With ωB97M-V//r2SCAN+rVV10, we obtain for the reaction [C4H9S]* + Y(MeCp)3 → MeCp* + [C4H9S]Y(MeCp)2 (Y(MeCp)3 = tris(methylcyclopentadienyl)yttrium) at a full inhibitor layer of butanethiol (bound by BuSH + OH* → C4H9S* + H2O; 3.3 per nm²), less one molecule per cell, on a-HfO2 (6.7 OH/nm²) (1.19 nm² cell) (remark: not checked against measurements; one patch of a glass that a learned potential made; the separated products may be too high) an overall reaction energy, separated reactants to separated products of 1.90 eV. With rev-vdW-DF2//r2SCAN+rVV10, we obtain for the reaction Ru(EtCp)2 → C14H17Ru* + H* (by C-H scission, on the surface's metal atoms; Ru(EtCp)2 = bis(ethylcyclopentadienyl)ruthenium) at a full inhibitor layer of (dimethylamino)dimethyl(octyl)silane (bound by SiMe2(nOct)(NMe2) → SiC12H28N* + ½ H2; 1.1 per nm²), less one molecule per cell, on clean (100)-oriented TiN surface (1.78 nm² cell) (remark: not checked against measurements) a reaction energy with the products still adsorbed, referenced to the separated reactants of -0.22 eV.